DFT results

Formula, Symmetry, Case, Theory, Remark, Result
monoclinic HfO₂, P2₁/c, "aluminum–yttrium defect pair (Al(Hf)–Y(Hf)), charge -2, atom: O with 1 Al at 1.86 Å, 1 Hf at 2.07 Å and 1 Y at 2.24 Å, 1.9 Å from the defect", r2SCAN ΔSCF, such values missed their lab check, O 1s BE shift referenced to the same crystallographic site in the pristine host -0.96 eV; O 1s BE shift referenced to the mean over O sites in the pristine host -1.20 eV; initial-state O 1s binding-energy shift with respect to the corresponding site in the pristine crystal -1.11 eV; ΔEB(O 1s) due to final-state effects (vs. the same site in the pristine host) 0.15 eV
RuO₄(a) → RuO₃(a) + O(a) on the Ru(101̄5) surface with a preadsorbed silicon density of 5.9 atoms/nm², -, A = 1.35 nm², harmonic transition-state theory on r2SCAN+rVV10//rev-vdW-DF2, "the same calculation in rev-vdW-DF2 missed its lab check on clean surfaces' barriers; the barrier may be far too high, as the top wasn't joined to the reactant; no saddle, as the path falls straight to the products; may be too fast, as any rise to the separated fragments isn't counted", log10 of the forward rate constant in s⁻¹ at 200 °C 11.4; log10 of the forward rate constant in s⁻¹ at 300 °C 11.7; log10 of the forward rate constant in s⁻¹ at 400 °C 11.8; base-10 logarithm of the reactive sticking coefficient at 300 °C 0.0